Simulation summary

* H4CdCN2OCl2 (P-1), Se(Cl) (2-fold site), 1 in 8: HSE06+D3(BJ) substitution energy 2.9 eV
* CrB-type niobium monoboride (Cmcm), O(B), 1 in 14: SCAN+rVV10 density of states within about 0.4 eV of the Fermi level 0.294 states/eV per atom
* Hg3Zn3Se2S2Te2 (Cm): PET-OMat-S (machine-learned potential) transverse speed of sound in a polycrystal 1.689 km/s, elastic Debye temperature 186.1 K
* K2MgZrS4 (P2/m): MVS hole mass (harmonic mean over directions) 0.709 m_e
* MoRu2Co (P-6m2), (11-20) surface plane, 8.1 Å film: DFT (r2SCAN) work function 4.1 eV
* TiRh2Sn (I4/mmm), (100) surface plane, 8.2 Å film: vdW-DF3-opt2 density of states within about 0.2 eV of the Fermi level 0.826 states/eV per atom
* CaAg2GeF8 (Cmmm), (010) surface plane, 3.8 Å film: hybrid DFT (HSE06) computed band gap 4.3 eV
* Ti2NbSb (P4/mmm): DFT (r2SCAN) density of states within about 0.4 eV of the Fermi level 0.750 states/eV per atom, shear modulus (Hill average) 73.13 GPa, Young's modulus (Hill average) 186.3 GPa, elastic constant C11 214.3 GPa, elastic constant C12 106.9 GPa, elastic constant C13 78.73 GPa